First-principles data

Nb3Ru4Sn (Pmma) by r2SCAN meta-GGA => magnetic polarization J 0.070 T, spin polarization at the Fermi level 13 %